First-principles data

Q: What does MACE-MPA-0 (machine-learned potential) give for Mn₂Fe₂Ni [#8]?
A: The V/N is 11.1 Å^3/atom.

Q: What does DFT-r2SCAN give for Co₃GaIn₃ [#166]?
A: The V/N is 15.9 Å^3/atom.

Q: What does rev-vdW-DF2 give for InAl₂Se₃ [#12]?
A: The V/N is 26.7 Å^3/atom.

Q: What does PET-MAD-S 1.6 (machine-learned potential) give for Mg2ZnS2Se [Cmc21]?
A: The V/N is 22.8 Å^3/atom.

Q: What does DFT-PBEsol give for NbVAu [#65]?
A: The V/N is 15.8 Å^3/atom.

Task: estimate the EAM (force field) result for TiNi₂Al₅ [#139] (remark: doubtful: it relaxed to a cell whose proportions differ from the given one's by over 8%).
Answer: V/N 15.6 Å^3/atom

Task: estimate the DFT-r2SCAN result for ordered W₀.₅Mo₀.₅ [#67].
Answer: V/N 15.8 Å^3/atom

Task: estimate the DFT-PBEsol result for HgZn₂Te₃ [#119].
Answer: V/N 29.9 Å^3/atom